{"formula": "Al2AsSb", "sg": "R3m", "case": "neutral Sb vacancy, 28-atom cell", "xc": "GGA-PBEsol", "remark": "doubtful: the moment doesn't fit the electron count, so bands are partly filled on this k-mesh", "net spin magnetisation per cell [μB]": 0.852, "largest local spin magnetic moment μ_spin [μB]": 0.055}
{"formula": "orthorhombic TiZrPb2O6", "sg": "Pmm2", "case": "phosphorus dopant on an oxygen site (next to 2 Zr), with 16.7% phosphorus", "xc": "GGA-PBE", "remark": "doubtful", "net spin magnetisation per cell [μB]": 0.231, "largest local spin magnetic moment μ_spin [μB]": 0.067}
{"formula": "ZnSiN2", "sg": "R3m", "case": "O substituting for N (next to 3 Si and 1 Zn), 1 in 14", "xc": "DFT-LDA", "remark": "doubtful", "net spin magnetisation per cell [μB]": 0.000, "largest local spin magnetic moment μ_spin [μB]": 0.000}
{"formula": "trigonal Mo2S2SeTe", "sg": "P3m1", "case": "neutral vacancy on the sulfur sublattice (site 1 of 2), supercell size: 24 atoms", "xc": "HSE", "remark": "doubtful", "net spin magnetisation per cell [μB]": 0.500, "largest local spin magnetic moment μ_spin [μB]": 0.157}
{"formula": "trigonal ordered Mg0.5Zn0.5O", "sg": "P3m1", "case": "neutral vacancy on the zinc sublattice, (0001)-oriented, in-plane biaxial strain of -4.5%, supercell size 36 atoms", "xc": "GGA-PBEsol", "remark": "doubtful: the moment doesn't fit the electron count, so bands are partly filled on this k-mesh", "net spin magnetisation per cell [μB]": 1.789, "largest local spin magnetic moment μ_spin [μB]": 0.236}
{"formula": "GeSi3C4", "sg": "P3m1", "case": "In substituting for Si (site 2 of 3), 16.7% In", "xc": "GGA-PBEsol", "remark": "doubtful", "net spin magnetisation per cell [μB]": 0.203, "largest local spin magnetic moment μ_spin [μB]": 0.096}
{"formula": "rhombohedral NbKO3", "sg": "R3m", "case": "tungsten dopant on a niobium site, with 25% tungsten", "xc": "AM05", "remark": "doubtful", "net spin magnetisation per cell [μB]": 0.247, "largest local spin magnetic moment μ_spin [μB]": 0.073}
{"formula": "orthorhombic ordered Hf0.25Zr0.75O2", "sg": "Pmm2", "case": "yttrium dopant on a zirconium site (site 2 of 2), sublattice concentration 1/6", "xc": "GGA-PBE", "remark": "doubtful: the moment doesn't fit the electron count, so bands are partly filled on this k-mesh", "net spin magnetisation per cell [μB]": 0.742, "largest local spin magnetic moment μ_spin [μB]": 0.111}
{"formula": "Ga3V3N8", "sg": "Pm", "case": "neutral H interstitial, 28-atom cell", "xc": "GGA-PBEsol", "net spin magnetisation per cell [μB]": 0.999, "largest local spin magnetic moment μ_spin [μB]": 0.436}
{"formula": "tetragonal TaRb3O8", "sg": "I-42m", "case": "neutral vacancy on the rubidium sublattice (8-fold site), supercell size: 24 atoms", "xc": "GGA-PBEsol", "net spin magnetisation per cell [μB]": 1, "largest local spin magnetic moment μ_spin [μB]": 0.118}
{"formula": "orthorhombic Li4GeO4", "sg": "Cmcm", "case": "neutral vacancy on the germanium sublattice, supercell size: 36 atoms", "xc": "GGA-PBE", "net spin magnetisation per cell [μB]": 4, "largest local spin magnetic moment μ_spin [μB]": 0.535}
{"formula": "orthorhombic ordered In0.75Ga0.25P", "sg": "Amm2", "case": "titanium dopant on an indium site (site 2 of 2), sublattice concentration 1/12", "xc": "GGA-PBEsol", "net spin magnetisation per cell [μB]": 0.926, "largest local spin magnetic moment μ_spin [μB]": 0.553}
{"formula": "monoclinic Ga4CaO7", "sg": "C2/c", "case": "neutral vacancy on the gallium sublattice (site 1 of 2), supercell size: 24 atoms", "xc": "GGA-PBEsol", "net spin magnetisation per cell [μB]": 3, "largest local spin magnetic moment μ_spin [μB]": 0.780}
{"formula": "alpha-cristobalite GeO2", "case": "antimony dopant on a germanium site, sublattice concentration 1/8", "xc": "GGA-PBEsol", "net spin magnetisation per cell [μB]": 1, "largest local spin magnetic moment μ_spin [μB]": 0.212}
{"formula": "cubic perovskite CdCsBr3", "sg": "Pm-3m", "case": "gold dopant on a cadmium site, with 25% gold", "xc": "GGA-PBEsol", "remark": "doubtful: the moment doesn't fit the electron count, so bands are partly filled on this k-mesh", "net spin magnetisation per cell [μB]": 0.777, "largest local spin magnetic moment μ_spin [μB]": 0.242}
{"formula": "orthorhombic ordered Sc0.5Al0.5N", "sg": "Pna21", "case": "neutral vacancy on the nitrogen sublattice (site 2 of 2), supercell size: 32 atoms", "xc": "GGA-PBEsol", "net spin magnetisation per cell [μB]": 1, "largest local spin magnetic moment μ_spin [μB]": 0.080}
{"formula": "cubic Cs2GeCl6", "sg": "Fm-3m", "case": "neutral cesium self-interstitial, supercell size: 36 atoms", "xc": "GGA-PBEsol", "remark": "doubtful", "net spin magnetisation per cell [μB]": 0.000, "largest local spin magnetic moment μ_spin [μB]": 0.000}
{"formula": "chalcopyrite ZnGeP2", "sg": "I-42d", "case": "neutral vacancy on the phosphorus sublattice, supercell size: 32 atoms", "xc": "GGA-PBEsol", "remark": "doubtful: the moment doesn't fit the electron count, so bands are partly filled on this k-mesh", "net spin magnetisation per cell [μB]": 0.560, "largest local spin magnetic moment μ_spin [μB]": 0.039}
{"formula": "trigonal GaIn2N3", "sg": "P3m1", "case": "neutral vacancy on the indium sublattice (site 3 of 4), supercell size: 36 atoms", "xc": "PBE+D3", "net spin magnetisation per cell [μB]": 3, "largest local spin magnetic moment μ_spin [μB]": 0.721}
{"formula": "rhombohedral BiNaSSe", "sg": "R3m", "case": "neutral vacancy on the sodium sublattice, supercell size: 28 atoms", "xc": "GGA-PBEsol", "remark": "doubtful", "net spin magnetisation per cell [μB]": 0.028, "largest local spin magnetic moment μ_spin [μB]": 0.001}
{"formula": "trigonal MoWP2Cl2", "sg": "P3m1", "case": "neutral vacancy on the phosphorus sublattice (next to 3 Mo), supercell size: 24 atoms", "xc": "GGA-PBE", "remark": "doubtful", "net spin magnetisation per cell [μB]": 0.226, "largest local spin magnetic moment μ_spin [μB]": 0.076}
{"formula": "trigonal ordered Mg0.5Zn0.5Se", "sg": "P3m1", "case": "gallium dopant on a zinc site, sublattice concentration 1/9", "xc": "GGA-PBEsol", "remark": "doubtful", "net spin magnetisation per cell [μB]": 0.499, "largest local spin magnetic moment μ_spin [μB]": 0.125}
{"formula": "α-Si3N4", "sg": "P31c", "case": "S substituting for N (site 2 of 4), 1 in 16", "xc": "GGA-PBE", "net spin magnetisation per cell [μB]": 0.968, "largest local spin magnetic moment μ_spin [μB]": 0.042}
{"formula": "trigonal MgGe2Br6", "sg": "P-3m1", "case": "indium dopant on a germanium site, sublattice concentration 1/8", "xc": "RPBE", "remark": "doubtful: the moment doesn't fit the electron count, so bands are partly filled on this k-mesh", "net spin magnetisation per cell [μB]": 0.778, "largest local spin magnetic moment μ_spin [μB]": 0.193}